First-principles data

When YFe2AsP (space group Fmm2) is calculated with HISS+SOC, the density of states within about 0.4 eV of the Fermi level is 0.238 states/eV per atom.
When In at the Si position in Cr1 Ir1 Si1 V1 (space group F-43m) (12.5% In substitution) is calculated with SOGGA, the density of states within about 0.4 eV of the Fermi level is 0.599 states/eV per atom.
When Ag at the Ni position in L10 NiCu (1 out of 16) is calculated with DFT (PBEsol), the density of states within about 0.4 eV of the Fermi level is 1.449 states/eV per atom.
When B at the N position (site 4 of 4) in N4 Nb1 Ta7 (space group P3m1) (1 out of 16) is calculated with DFT (PBEsol), the density of states within about 0.4 eV of the Fermi level is 0.390 states/eV per atom.
When S6 Sn3 Te2 Zr1 (space group Cm) is calculated with DFT (PBEsol), the density of states within about 0.4 eV of the Fermi level is 0.212 states/eV per atom.
When Al at the In position (5-fold site) in Ge1 In3 O6 (space group Cmc21) (1 out of 12) is calculated with DFT-LDA, the density of states within about 0.4 eV of the Fermi level is 0.117 states/eV per atom.
We ran r²SCAN+SOC on A15 V3Ge (space group Pm-3n) and found that its density of states within about 0.4 eV of the Fermi level is 1.194 states/eV per atom.
We ran SOGGA on hexagonal zirconium(II) oxide and found that its density of states within about 0.4 eV of the Fermi level is 0.111 states/eV per atom.